Relaxed structures from a DFT study of these cases:
- cleavage on the (0001) plane of InGaZnO4 (R3m); cation-ordered R3m structure
- the (0001) surface of InGaZnO4 (R3m); cation-ordered R3m structure, cut between atomic planes 1.96 Å apart, with O outermost on one side and Ga and O on the other

They can include metastable forms, forms that only their symmetry keeps from distorting, and reference structures, such as a clean host or a free molecule. Many lattices were held, and may come from another functional. Learned potentials proposed many of the starting structures, and made any amorphous part.

A slab (2 Ga, 2 In, 8 O and 2 Zn atoms), relaxed in r2SCAN with the first 4 atoms held:
14
Lattice="3.3142 0 0 1.6571 2.8702 0 0 0 27.7" pbc="T T F"
In 1.657 0.957 11.814
O 3.314 1.913 12.874
Zn 3.314 1.913 14.847
O 1.657 0.957 15.412
Zn 1.657 0.957 6.297
O 0 0 6.553
O 1.657 0.957 8.544
Ga 0 0 8.766
O 0 0 10.653
O 3.314 1.913 17.298
Ga 1.657 0.957 17.458
O 1.657 0.957 19.348
In 3.314 1.913 20.541
O 0 0 21.447

A slab (2 Ga, 2 In, 8 O and 2 Zn atoms), relaxed in r2SCAN with the first 4 atoms held:
14
Lattice="3.3142 0 0 1.6571 2.8702 0 0 0 27.7" pbc="T T F"
Ga 1.657 0.957 12.892
O 3.314 1.913 12.876
O 1.657 0.957 14.847
In 3.314 1.913 15.918
O 0 0 6.278
In 1.657 0.957 7.191
O 3.314 1.913 8.371
Zn 3.314 1.913 10.28
O 1.657 0.957 10.95
O 0 0 17.037
Zn 0 0 18.957
O 3.314 1.913 19.646
Ga 3.314 1.913 21.561
O 0 0 21.932

A slab (2 Ga, 2 In, 8 O and 2 Zn atoms, net moment 0.2 μB), relaxed in r2SCAN with the first 4 atoms held:
14
Lattice="3.3142 0 0 1.6571 2.8702 0 0 0 27.7" pbc="T T F"
Zn 3.314 1.913 12.324
O 1.657 0.957 12.89
O 3.314 1.913 14.847
Ga 1.657 0.957 14.862
O 1.657 0.957 5.856
Ga 0 0 6.247
O 0 0 8.142
In 1.657 0.957 9.301
O 3.314 1.913 10.297
O 1.657 0.957 16.779
In 3.314 1.913 17.909
O 0 0 18.904
Zn 0 0 20.949
O 3.314 1.913 21.265

A slab (2 Ga, 2 In, 8 O and 2 Zn atoms, net moment 0.6 μB), relaxed in r2SCAN with the first 4 atoms held:
14
Lattice="3.3142 0 0 1.6571 2.8702 0 0 0 27.7" pbc="T T F"
In 1.657 0.957 11.814
O 3.314 1.913 12.874
Zn 3.314 1.913 14.847
O 1.657 0.957 15.412
Zn 1.657 0.957 6.289
O 0 0 6.603
O 1.657 0.957 8.572
Ga 0 0 8.764
O 0 0 10.66
O 3.314 1.913 17.308
Ga 1.657 0.957 17.453
O 1.657 0.957 19.349
In 3.314 1.913 20.523
O 0 0 21.44

A slab (2 Ga, 2 In, 8 O and 2 Zn atoms, net moment 0.6 μB), relaxed in r2SCAN with the first 4 atoms held:
14
Lattice="3.3142 0 0 1.6571 2.8702 0 0 0 27.7" pbc="T T F"
Ga 1.657 0.957 12.892
O 3.314 1.913 12.876
O 1.657 0.957 14.847
In 3.314 1.913 15.918
O 0 0 6.288
In 1.657 0.957 7.223
O 3.314 1.913 8.373
Zn 3.314 1.913 10.287
O 1.657 0.957 10.949
O 0 0 17.035
Zn 0 0 18.956
O 3.314 1.913 19.641
Ga 3.314 1.913 21.558
O 0 0 21.926

A slab (8 Ga, 8 In, 32 O and 8 Zn atoms, net moment 1.1 μB), relaxed in r2SCAN with the first 16 atoms held:
56
Lattice="6.6284 0 0 3.3142 5.7404 0 0 0 27.7" pbc="T T F"
Zn 3.314 1.913 12.324
Zn 6.628 1.913 12.324
Zn 4.971 4.784 12.324
Zn 8.286 4.784 12.324
O 1.657 0.957 12.89
O 4.971 0.957 12.89
O 3.314 3.827 12.89
O 6.628 3.827 12.89
O 3.314 1.913 14.847
O 6.628 1.913 14.847
O 4.971 4.784 14.847
O 8.286 4.784 14.847
Ga 1.657 0.957 14.862
Ga 4.971 0.957 14.862
Ga 3.314 3.827 14.862
Ga 6.628 3.827 14.862
O 1.657 0.957 5.859
O 4.971 0.957 5.859
O 3.314 3.827 5.859
O 6.628 3.827 5.859
Ga 0 0 6.249
Ga 3.314 0 6.249
Ga 1.657 2.87 6.249
Ga 4.971 2.87 6.249
O 0 0 8.145
O 3.314 0 8.145
O 1.657 2.87 8.145
O 4.971 2.87 8.145
In 1.657 0.957 9.303
In 4.971 0.957 9.303
In 3.314 3.827 9.303
In 6.628 3.827 9.303
O 3.314 1.913 10.301
O 6.628 1.913 10.301
O 4.971 4.784 10.301
O 8.286 4.784 10.301
O 1.657 0.957 16.784
O 4.971 0.957 16.784
O 3.314 3.827 16.784
O 6.628 3.827 16.784
In 3.314 1.913 17.909
In 6.628 1.913 17.909
In 4.971 4.784 17.909
In 8.286 4.784 17.909
O 0 0 18.91
O 3.314 0 18.91
O 1.657 2.87 18.91
O 4.971 2.87 18.91
Zn 0 0 20.948
Zn 3.314 0 20.948
Zn 1.657 2.87 20.948
Zn 4.971 2.87 20.948
O 3.314 1.913 21.28
O 6.628 1.913 21.28
O 4.971 4.784 21.28
O 8.286 4.784 21.28

A slab (8 Ga, 8 In, 32 O and 8 Zn atoms), relaxed in r2SCAN with the first 16 atoms held:
56
Lattice="6.6284 0 0 3.3142 5.7404 0 0 0 29.7" pbc="T T F"
O 1.657 0.957 12.715
O 4.971 0.957 12.715
O 3.314 3.827 12.715
O 6.628 3.827 12.715
In 3.314 1.914 13.786
In 6.628 1.914 13.786
In 4.971 4.784 13.786
In 8.285 4.784 13.786
O 0 0 14.847
O 3.314 0 14.847
O 1.657 2.871 14.847
O 4.971 2.871 14.847
Zn 0 0 16.819
Zn 3.314 0 16.819
Zn 1.657 2.871 16.819
Zn 4.971 2.871 16.819
O 9.941 5.74 7.007
Zn 6.627 1.715 8.033
Zn 4.798 4.882 8.033
Zn 8.455 4.882 8.033
O 6.627 3.826 8.475
Zn 3.312 1.913 8.554
O 1.705 0.985 8.845
O 4.92 0.985 8.845
O 3.313 3.769 8.845
Ga 6.627 3.827 10.604
O 6.627 1.938 10.724
O 4.992 4.771 10.724
O 8.263 4.771 10.724
Ga 1.649 0.953 10.783
Ga 4.976 0.953 10.783
O 3.313 1.913 10.819
Ga 3.313 3.834 10.783
O 3.327 1.922 17.417
O 6.615 1.921 17.416
O 4.971 4.769 17.416
O 8.286 4.784 17.355
O 0.005 0.003 19.331
O 3.311 0.003 19.332
O 1.658 2.867 19.332
Ga 8.287 4.785 19.275
Ga 3.308 1.91 19.394
Ga 6.637 1.91 19.394
Ga 4.972 4.793 19.394
O 4.973 2.871 19.474
O 8.287 4.785 21.181
O 3.223 1.861 21.384
O 6.722 1.861 21.384
O 4.972 4.892 21.384
In 8.287 2.988 22.326
In 6.731 5.683 22.326
In 9.842 5.683 22.327
In 4.972 2.871 22.6
O 4.972 0.914 23.372
O 3.277 3.85 23.372
O 6.667 3.85 23.372

A slab (4 Ga, 4 In, 16 O and 4 Zn atoms, net moment 0.4 μB), relaxed in r2SCAN with the first 8 atoms held:
28
Lattice="3.3142 0 0 0 5.7404 0 0 0 27.7" pbc="T T F"
Zn 0 1.913 12.324
Zn 1.657 4.784 12.324
O 1.657 0.957 12.89
O 0 3.827 12.89
O 0 1.913 14.847
O 1.657 4.784 14.847
Ga 1.657 0.957 14.862
Ga 0 3.827 14.862
O 1.657 0.951 5.856
O 0 3.821 5.856
Ga 1.657 2.863 6.248
Ga 0 5.733 6.248
O 1.657 2.869 8.142
O 0 5.739 8.142
In 1.657 0.955 9.302
In 0 3.825 9.302
O 0 1.912 10.297
O 1.657 4.782 10.297
O 1.657 0.959 16.781
O 0 3.829 16.781
In 0 1.917 17.911
In 1.657 4.787 17.911
O 0 0.004 18.908
O 1.657 2.874 18.908
Zn 0 0.03 20.951
Zn 1.657 2.9 20.951
O 0 1.947 21.273
O 1.657 4.817 21.273

A slab (8 Ga, 8 In, 32 O and 8 Zn atoms), relaxed in r2SCAN with the first 12 atoms held:
56
Lattice="6.6284 0 0 3.3142 5.7404 0 0 0 29.7" pbc="T T F"
O 3.314 1.913 12.874
O 6.628 1.913 12.874
O 4.971 4.784 12.874
O 8.285 4.784 12.874
Zn 3.314 1.913 14.847
Zn 6.628 1.913 14.847
Zn 4.971 4.784 14.847
Zn 8.285 4.784 14.847
O 1.657 0.957 15.412
O 4.971 0.957 15.412
O 3.314 3.827 15.412
O 6.628 3.827 15.412
Zn 4.971 0.947 6.525
Zn 3.304 3.833 6.525
Zn 6.638 3.833 6.525
O 4.971 2.871 6.629
O 8.285 2.942 6.831
O 6.689 5.706 6.831
O 9.881 5.706 6.831
Ga 0.032 0.019 8.742
Ga 3.282 0.019 8.742
Ga 1.657 2.834 8.742
O 4.971 1.011 8.774
O 3.361 3.8 8.774
O 6.581 3.8 8.774
O 1.657 0.957 8.882
Ga 4.971 2.87 8.898
O 8.285 2.897 10.728
O 6.651 5.727 10.728
O 9.92 5.727 10.728
O 4.971 2.87 10.805
In 4.971 0.948 11.819
In 1.657 0.956 11.755
In 3.306 3.832 11.821
In 6.636 3.832 11.821
O 4.971 4.783 17.267
Ga 1.657 0.932 17.372
Ga 4.971 0.957 17.371
O 3.3 1.922 17.416
O 6.642 1.922 17.416
Ga 3.335 3.839 17.374
Ga 6.607 3.839 17.374
O 8.285 4.767 17.415
O 1.657 0.824 19.338
O 4.971 0.957 19.31
O 3.429 3.894 19.339
O 6.513 3.894 19.339
In 3.267 1.941 20.285
In 6.675 1.941 20.285
In 8.285 4.73 20.287
In 4.971 4.785 20.651
O 1.657 2.87 21.284
O 3.44 0.073 21.545
O 6.502 0.073 21.545
O 4.971 2.726 21.545
Zn 4.971 0.959 22.368
